Simulation summary

Calculations on Ag$_4$Cu$_4$Ti$_2$SeS$_7$ in Cm (intermediate pair) with DFT-HSE06 yield a calculated widest gap in the density of states around E$_F$ of 2.457 eV, a calculated E$_{LUMO}$ − E$_{HOMO}$ of 2.457 eV and an E$_{int}$ of the pair (< 0 for attraction) of -0.019 eV. Calculations on a neutral molybdenum-on-palladium antisite (5-fold site) in MoPd$_2$Ge$_3$ in Pmc2$_1$ (24 atoms per supercell, pure elements as reference) with r2SCAN+SOC (remark: doubtful: it includes the strain energy of another functional's geometry) yield a formation energy of 2.16 eV. Calculations on Re substituting for Sn in La2Sn2O7 in Fd-3m (1 in 8) with DFT-PBEsol yield a calculated E$_{LUMO}$ − E$_{HOMO}$ of 0.200 eV. With DFT-PBEsol, we obtain for a neutral tin vacancy in a sheet of NbSn$_2$S$_6$ (36 atoms per supercell, pure elements as reference) a formation energy of 3.78 eV. With DFT-r2SCAN, we obtain for a (10-10) slab of Cu$_2$Al (approx. thickness: 11 Å, orientation: {211} (parent cubic basis), substitution: In for outermost Al) an E$_{vac}$ − E$_F$ of 4.41 eV. With DFT-r2SCAN, we obtain for a chlorine substitutional on selenium in a sheet of SnSe$_2$ (site fraction 1/24) a ΔE$_{sub}$ of -0.70 eV. With DFT-PBEsol, we obtain for a neutral strontium interstitial in SrIn$_8$ in I4/mmm (27-atom host supercell) (remark: doubtful: the cells may differ in a second way, such as a distortion that only some of them made, so their differences needn't come from the stated change) a maximum change in position of a host atom of 2.629 Å. Calculations on Ag$_4$SiGeTe$_6$ in Cm with DFT-HSE06 yield an excess enthalpy over a mechanical mixture of Cmc21 Ag$_2$SiTe$_3$ and Cmc21 Ag$_2$GeTe$_3$ of -0.129 meV atom⁻¹. Calculations on HfZr$_6$N$_7$ in I4/mmm with SCAN yield a DOS near E$_F$ (about ±0.4 eV) of 0.313 states/eV per atom. Calculations on Ti$_2$Pd$_2$GaBi(110) in I-42d (d$_{slab}$ = 4.3 Å) with HSE03 (remark: doubtful: the gap is so narrow that the bands may be crossed or inverted) yield a calculated electronic band gap of 0.11 eV. With SCAN+rVV10, we obtain for Cl substituting for S (6-fold site) in Sc6ZrS8 in Fm-3m (1 in 32) (remark: doubtful: it includes the strain energy of another functional's geometry) a ΔE$_{sub}$ of 1.39 eV. With DFT-PBEsol, we obtain for a neutral Cu vacancy in Pt2NiCuAl2 in R3m (24-atom cell, from the pure elements) a formation energy of 0.94 eV.